DFT results

Calculations on orthorhombic V2O3 in Ibca, no. 73 with r2SCAN+U yield a surface oxygen vacancy formation energy of 4.88 eV.
With r2SCAN+U, we obtain for monoclinic V8SrO18 in P2/c, no. 13 a surface oxygen vacancy formation energy of 3.20 eV.
With r2SCAN+U, we obtain for tetragonal MoGd2O6 in I41/acd, no. 142 (element: O, face: (1 1 0)) a surface oxygen vacancy formation energy of 3.16 eV.
Calculations on La2Mo3O12 in C2/c with r2SCAN yield a surface oxygen vacancy formation energy of 4.27 eV.
Calculations on SrCoGe2O6 in C2/c with r2SCAN+U yield a surface oxygen vacancy formation energy of 2.75 eV.
Calculations on rhombohedral MoBi6O12 in R-3, no. 148 with r2SCAN yield a surface oxygen vacancy formation energy of 3.07 eV.
Calculations on MgMn5O8 in I-4m2 (element: O, face: (1 0 0)) with r2SCAN+U yield a surface oxygen vacancy formation energy of 1.98 eV.
Calculations on Sr6PbO8 in Fm-3m with r2SCAN yield a surface oxygen vacancy formation energy of 2.35 eV.